Simulation summary

formula & space group & case & method & remark & result \\
\hline
SrNi$_2$Si & Pmmn & - & DFT-PBEsol & - & ΔH$_f$ -0.53 eV/atom \\
InAl3N2P2 & Cm & - & DFT-r2SCAN & - & ρ 3.732 g/cm3; mean NN distance 2.106 Å; lattice parameter along the a axis 13.07 Å; unit-cell edge length b 3.529 Å; lattice constant c 6.205 Å; ∠(a, c) of the conventional cell 117.3 deg \\
V$_2$CuS$_4$ & Imm2 & 5 GPa & DFT-HSE06 & - & density of electronic states g(E) within roughly 0.2 eV on either side of the Fermi level 0.429 states/eV per atom \\
CaNiPd & Imma & - & DFT-PBEsol & - & cell volume per atom 16.5 Å^3/atom \\
Ca$_3$InO & Pm$\bar{3}$m & 2 GPa & WC & - & density of electronic states g(E) within roughly 0.2 eV on either side of the Fermi level 0.731 states/eV per atom \\
ordered LiCd$_{0.5}$Zn$_{0.5}$P & R3m & - & PET-MAD-S 1.6 (machine-learned potential) & - & cell volume per atom 17.2 Å^3/atom \\
YTiInAl & P4mm & - & r2SCAN+D3(BJ)-ATM & not the ground state & density of electronic states g(E) within roughly 0.2 eV on either side of the Fermi level 0.458 states/eV per atom; mean magnitude of the group velocity on the Fermi surface 3.510 10⁵ m/s; spin polarization P close to the Fermi level 6.88 %; maximum atom-resolved spin moment 1.115 μB \\
ScTiCu & P4/nmm & - & DFT-r2SCAN & - & ΔH$_f$ -0.11 eV/atom \\